r2SCAN gives C on N's site next to C on Si's site in β-Si3N4 in P63/m (charge 0, Cs symmetry, local vibrational mode: the highest of 3, in a phonon gap) (remark: its lab check passed, but had no case like this; may lie within the host's longitudinal optical band) an isotope shift of the harmonic wavenumber (¹³C in place of ¹²C at both of the defect's C) of -3.1 cm-1 and an isotope shift of the harmonic wavenumber (¹⁵N in place of ¹⁴N at an N 1.55 Å from the defect's C) of -3.2 cm-1.
r2SCAN gives Li replacing Ga complexed with Sn replacing Ga in wurtzite GaN (charge 0, C1 symmetry, local vibrational mode: the 5th highest of 5, in a phonon gap) (remark: its lab check passed, but had no case like this) an isotope shift of the harmonic wavenumber (⁶Li in place of ⁷Li at the defect's Li) of 20.4 cm-1.
r2SCAN gives C on Si's site next to Ge on Si's site in 4H-SiC in P63mc (4H polytype, charge 0, Cs symmetry, local vibrational mode: the 4th highest of 4, mainly a stretch of C-C, in a phonon gap) (remark: its lab check passed, but had no case like this) an isotope shift of the harmonic wavenumber (¹³C in place of ¹²C at the defect's C) of -3.4 cm-1 and an isotope shift of the harmonic wavenumber (¹³C in place of ¹²C at a C 1.68 Å from the defect's C) of -12.1 cm-1.
r2SCAN predicts that C replacing O complexed with Sn replacing Hf in monoclinic HfO2 (charge +2, at a 3-fold site of O, C1 symmetry, local vibrational mode: the highest of 3) (remark: its lab check passed, but had no case like this) has an isotope shift of the harmonic wavenumber (¹³C in place of ¹²C at the defect's C) of -33.1 cm-1 and an isotope shift of the harmonic wavenumber (¹⁸O in place of ¹⁶O at an O 1.39 Å from the defect's C) of -8.5 cm-1.
r2SCAN gives Sc replacing Hf complexed with H in an interstitial position in ordered Hf0.5Zr0.5O2 in No. 7 (polar orthorhombic phase, Hf and Zr in alternate (001) planes, charge +1, C1 symmetry, local vibrational mode: the highest of 3, mainly a stretch of O-H) an isotope shift of the harmonic wavenumber (D in place of the defect's H) of -955.7 cm-1, a harmonic H/D wavenumber ratio (D in place of the defect's H) of 1.375 and an isotope shift of the harmonic wavenumber (¹⁸O in place of ¹⁶O at an O 0.98 Å from the defect's H) of -11.1 cm-1.
r2SCAN gives C on O's site next to Mg on Ga's site in beta-Ga2O3 in C2/m (charge +2, at a 6-fold site of Ga and a 3-fold site of O, C1 symmetry, local vibrational mode: the 2nd highest of 2, mainly a stretch of O-C) (remark: its lab check passed, but had no case like this) an isotope shift of the harmonic wavenumber (¹³C in place of ¹²C at the defect's C) of -25.2 cm-1 and an isotope shift of the harmonic wavenumber (¹⁸O in place of ¹⁶O at an O 1.41 Å from the defect's C) of -13.4 cm-1.
r2SCAN predicts that N on O's site next to Si on In's site in bixbyite In2O3 in Ia-3 (charge 0, C1 symmetry, local vibrational mode: the 2nd highest of 7 found about its light atoms, mainly a stretch of O-Si) (remark: its lab check passed, but had no case like this; the structure may be metastable in r2SCAN) has an isotope shift of the harmonic wavenumber (³⁰Si in place of ²⁸Si at the defect's Si) of -5.9 cm-1.
r2SCAN gives H in an interstitial position in rock-salt MgO (charge +1, C3v symmetry, local vibrational mode: the highest of 2, mainly a stretch of O-H) an isotope shift of the harmonic wavenumber (D in place of the defect's H) of -934.6 cm-1, a harmonic H/D wavenumber ratio (D in place of the defect's H) of 1.371 and an isotope shift of the harmonic wavenumber (¹⁸O in place of ¹⁶O at an O 0.97 Å from the defect's H) of -12.1 cm-1.
r2SCAN gives C on Si's site next to Hf on Si's site in alpha-quartz SiO2 in P3221 (charge +1, C1 symmetry, local vibrational mode: the 2nd highest of 2) (remark: its lab check passed, but had no case like this) an isotope shift of the harmonic wavenumber (¹³C in place of ¹²C at the defect's C) of -38.9 cm-1.
r2SCAN predicts that Ge replacing Al complexed with H in an interstitial position in corundum (Al2O3) (charge -2, C3 symmetry, local vibrational mode: the highest of 2, mainly a stretch of Ge-H) (remark: rough, as the stretch pulls hard on its neighbours) has an isotope shift of the harmonic wavenumber (D in place of the defect's H) of -704.2 cm-1 and a harmonic H/D wavenumber ratio (D in place of the defect's H) of 1.404.
r2SCAN predicts that a vacant Zn site complexed with H in an interstitial position in B4 ZnO (charge -1, Cs symmetry, local vibrational mode: the 5th highest of 5 found about its light atoms, mostly of atoms other than the defect's H, in a phonon gap) (remark: its lab check passed, but had no case like this; further local modes may be missing) has an isotope shift of the harmonic wavenumber (D in place of the defect's H) of -5.7 cm-1, a harmonic H/D wavenumber ratio (D in place of the defect's H) of 1.017 and an isotope shift of the harmonic wavenumber (¹⁸O in place of ¹⁶O at an O 0.98 Å from the defect's H) of -11.5 cm-1.
r2SCAN predicts that C replacing O complexed with Ti replacing Zr in m-ZrO2 (charge -2, at a 4-fold site of O, C1 symmetry, local vibrational mode: the only one, mainly a stretch of Ti-C) (remark: its lab check passed, but had no case like this; the structure may be metastable in r2SCAN) has an isotope shift of the harmonic wavenumber (¹³C in place of ¹²C at the defect's C) of -26.4 cm-1 and an isotope shift of the harmonic wavenumber (⁴⁶Ti in place of ⁴⁸Ti at a Ti 1.89 Å from the defect's C) of 1.0 cm-1.
r2SCAN predicts that B in an interstitial position in zinc-blende Si0.5Ge0.5 (an ordered alloy, charge -1, Cs symmetry, local vibrational mode: the 5th highest of 5 found about its light atoms, in a phonon gap) (remark: its lab check passed, but had no case like this; the defect has a further local mode, which wasn't calculated; may depend on the cell's size and k-points) has an isotope shift of the harmonic wavenumber (¹⁰B in place of ¹¹B at the defect's B) of 1.5 cm-1 and an isotope shift of the harmonic wavenumber (³⁰Si in place of ²⁸Si at a Si 2.06 Å from the defect's B) of -3.3 cm-1.
r2SCAN predicts that P on In's site next to Si on In's site in zinc-blende InP in F-43m (charge +1, Cs symmetry, local vibrational mode: the 7th highest of 10 found about its light atoms, in a phonon gap) (remark: its lab check passed, but had no case like this; the defect has a further local mode, which wasn't calculated; further local modes may be missing) has an isotope shift of the harmonic wavenumber (³⁰Si in place of ²⁸Si at the defect's Si) of -0.5 cm-1.
r2SCAN gives N at a substitutional site complexed with Si at a substitutional site in diamond-cubic Ge (at the measured lattice, charge 0, Cs symmetry, local vibrational mode: the 4th highest of 5) an isotope shift of the harmonic wavenumber (¹⁵N in place of ¹⁴N at the defect's N) of -0.8 cm-1 and an isotope shift of the harmonic wavenumber (³⁰Si in place of ²⁸Si at the defect's Si) of -8.0 cm-1.
r2SCAN gives B at a substitutional site in Si-I (charge -1, Td symmetry, local vibrational mode: the only one, 3-fold degenerate) an isotope shift of the harmonic wavenumber (¹⁰B in place of ¹¹B at the defect's B) of 23.9 cm-1.
r2SCAN predicts that N replacing O complexed with W replacing In in InGaZnO4 in No. 10 (Ga and Zn ordered in rows, charge +2, Cs symmetry, local vibrational mode: the only one, mainly a stretch of W-N) (remark: its lab check passed, but had no case like this) has an isotope shift of the harmonic wavenumber (¹⁵N in place of ¹⁴N at the defect's N) of -26.7 cm-1.
r2SCAN predicts that F replacing O complexed with a vacant Hf site in hafnon (HfSiO4) (charge -3, Cs symmetry, local vibrational mode: the only one, mainly a stretch of Si-F, in a phonon gap) (remark: its lab check passed, but had no case like this) has an isotope shift of the harmonic wavenumber (³⁰Si in place of ²⁸Si at a Si 1.62 Å from the defect's F) of -9.7 cm-1.
r2SCAN gives a vacancy of O next to interstitial H in ZrSiO4 in I41/amd (charge -1, C1 symmetry, local vibrational mode: the 2nd highest of 2) (remark: may lie within the host's longitudinal optical band) an isotope shift of the harmonic wavenumber (¹⁸O in place of ¹⁶O at an O 2.21 Å from the defect's H) of -5.2 cm-1.
r2SCAN gives B replacing Si complexed with a vacant N site in sinoite (Si2N2O) (charge 0, C1 symmetry, local vibrational mode: the highest of 2, mainly a stretch of O-B) (remark: its lab check passed, but had no case like this; may lie within the host's longitudinal optical band) an isotope shift of the harmonic wavenumber (¹⁰B in place of ¹¹B at the defect's B) of 32.2 cm-1 and an isotope shift of the harmonic wavenumber (¹⁸O in place of ¹⁶O at an O 1.38 Å from the defect's B) of -14.7 cm-1.
r2SCAN gives Si at a substitutional site complexed with the C self-interstitial in cubic diamond (C) (charge -2, Cs symmetry, local vibrational mode: the 2nd highest of 2) an isotope shift of the harmonic wavenumber (¹³C in place of ¹²C at the defect's C) of -38.0 cm-1.